* freestanding (101)-oriented tetragonal ZrO₂ (P42/nmc) thin film with a thickness of 6 cation layers, hkl for a 3.6 × 3.6 × 5.2 Å cell, adsorbate-free, 2 Zr → Dy substitution + 1 O vacancy per 45 Å² cell, Dy in cation layer 2 (surface = 1): PBEsol on r2SCAN+rVV10 geometries (remark: not checked against measurements) dopant solution energy per Dy atom, bixbyite Dy₂O₃ consumed and monoclinic ZrO₂ released -0.610 eV per Dy, vacuum-level step change ΔΔE_vac (doped minus undoped, dopant side minus opposite side) -0.94 eV